Calculated properties

compound & symmetry & theory & result \\
\hline
La3O4Br & P4/mmm & PET-MAD-S 1.6 (machine-learned potential) & c44 6.28 GPa; Poisson's ratio (Voigt–Reuss–Hill average) 0.343 \\
TiOsIrIn & F-43m & DFT-PBEsol & c44 127.2 GPa; Poisson's ratio (Voigt–Reuss–Hill average) 0.306; longitudinal wave speed c_L in a polycrystal 5.113 km s⁻¹; polycrystalline shear wave velocity 2.703 km s⁻¹; Debye temperature from elastic constants 361.6 K \\
WNi6Sn & P4/mmm & PET-OMat-S (machine-learned potential) & c44 88.51 GPa; Poisson's ratio (Voigt–Reuss–Hill average) 0.333; longitudinal wave speed c_L in a polycrystal 5.102 km s⁻¹; polycrystalline shear wave velocity 2.556 km s⁻¹; Debye temperature from elastic constants 368.1 K \\
LaPtCu2 & R3m & PET-OMat-S (machine-learned potential) & c44 22.46 GPa; Poisson's ratio (Voigt–Reuss–Hill average) 0.343; longitudinal wave speed c_L in a polycrystal 3.483 km s⁻¹; polycrystalline shear wave velocity 1.701 km s⁻¹; Debye temperature from elastic constants 210.6 K \\
PbRuF6 & R-3 & SevenNet-0 (machine-learned potential) & c44 17.15 GPa; Poisson's ratio (Voigt–Reuss–Hill average) 0.160; longitudinal wave speed c_L in a polycrystal 2.009 km s⁻¹; polycrystalline shear wave velocity 1.278 km s⁻¹; Debye temperature from elastic constants 161.1 K \\
Ti2SnN & P63/mmc & MACE-MPA-0 (machine-learned potential) & c44 88.29 GPa; Poisson's ratio (Voigt–Reuss–Hill average) 0.232; longitudinal wave speed c_L in a polycrystal 6.170 km s⁻¹; polycrystalline shear wave velocity 3.647 km s⁻¹; Debye temperature from elastic constants 493.7 K \\
GaBP2 & P-4m2 & PET-OMat-S (machine-learned potential) & c44 92.01 GPa; Poisson's ratio (Voigt–Reuss–Hill average) 0.221; Vickers hardness predicted by an empirical model 11.41 GPa; longitudinal wave speed c_L in a polycrystal 7.535 km s⁻¹; polycrystalline shear wave velocity 4.509 km s⁻¹; Debye temperature from elastic constants 590.6 K \\
CaAg2In & P4/mmm & PET-OMAD-S (machine-learned potential) & c44 24.84 GPa; Poisson's ratio (Voigt–Reuss–Hill average) 0.333; longitudinal wave speed c_L in a polycrystal 3.407 km s⁻¹; polycrystalline shear wave velocity 1.704 km s⁻¹; Debye temperature from elastic constants 205.0 K \\
InAl4N2P3 & R3m & SevenNet-l3i5 (machine-learned potential) & c44 30.24 GPa; Poisson's ratio (Voigt–Reuss–Hill average) 0.361; Vickers hardness predicted by an empirical model 4.055 GPa; longitudinal wave speed c_L in a polycrystal 6.140 km s⁻¹; polycrystalline shear wave velocity 2.861 km s⁻¹; Debye temperature from elastic constants 370.2 K \\
rhombohedral BiAlO3 & R3c & DFT-PBEsol & c44 71.79 GPa; Poisson's ratio (Voigt–Reuss–Hill average) 0.257; longitudinal wave speed c_L in a polycrystal 5.407 km s⁻¹; polycrystalline shear wave velocity 3.091 km s⁻¹; Debye temperature from elastic constants 459.9 K \\
ordered RbNaS0.5Te0.5 & P4mm & PET-OMat-S (machine-learned potential) & c44 9.12 GPa; Poisson's ratio (Voigt–Reuss–Hill average) 0.271; longitudinal wave speed c_L in a polycrystal 3.142 km s⁻¹; polycrystalline shear wave velocity 1.762 km s⁻¹; Debye temperature from elastic constants 181.1 K \\
ZrTi2N3 & P4/mmm & PET-OMat-S (machine-learned potential) & c44 118.1 GPa; Poisson's ratio (Voigt–Reuss–Hill average) 0.266; longitudinal wave speed c_L in a polycrystal 8.626 km s⁻¹; polycrystalline shear wave velocity 4.869 km s⁻¹; Debye temperature from elastic constants 734.0 K \\
AuCuIn2Te4 & I-4 & DFT-PBEsol & c44 25.40 GPa; Poisson's ratio (Voigt–Reuss–Hill average) 0.340; longitudinal wave speed c_L in a polycrystal 3.345 km s⁻¹; polycrystalline shear wave velocity 1.649 km s⁻¹; Debye temperature from elastic constants 175.4 K \\
ordered Cd0.25Hg0.25Zn0.5Se & P-42m & Stillinger-Weber (force field) & c44 27.01 GPa; Poisson's ratio (Voigt–Reuss–Hill average) 0.309; longitudinal wave speed c_L in a polycrystal 3.857 km s⁻¹; polycrystalline shear wave velocity 2.026 km s⁻¹; Debye temperature from elastic constants 230.1 K \\
Y3NiLi2Al3 & P-62m & MACE-MPA-0 (machine-learned potential) & c44 40.94 GPa; Poisson's ratio (Voigt–Reuss–Hill average) 0.241; longitudinal wave speed c_L in a polycrystal 4.994 km s⁻¹; polycrystalline shear wave velocity 2.916 km s⁻¹; Debye temperature from elastic constants 352.5 K \\
Ga2AlP2Bi & I-4m2 & DFT-PBEsol & c44 39.14 GPa; Poisson's ratio (Voigt–Reuss–Hill average) 0.288; longitudinal wave speed c_L in a polycrystal 4.623 km s⁻¹; polycrystalline shear wave velocity 2.525 km s⁻¹; Debye temperature from elastic constants 292.4 K \\